[HSE06 (partly with r2SCAN force constants) + T-matrix and Boltzmann transport] 4H-SiC, yttrium replacing carbon, 4H lattice with 1·10²⁰ cm⁻³ Y_C(k) centers, off-site geometry, +2 charge state, 1 unpaired electron each, ignoring phonon scattering by electrons and holes, average over x, y and z (remark: the same calculation in r2SCAN missed its lab check on dopants that give free carriers; the defect's scattering is probably a little low; leaves out scattering by the defect's spin or reorientation; from a small supercell, whose images affect the defect strongly): κph at T = 200 K = 174 W/(m K), κph at T = 400 K = 90.2 W/(m K), κph at T = 600 K = 67.5 W/(m K)